Simulation summary

1. Nb₃V₂Cr (#65): HSEsol (remark: doubtful: the cell and its end members may not have kept one structure) mixing energy relative to V₅Cr and Nb₅Cr in the Cmmm structure 30.10 meV per atom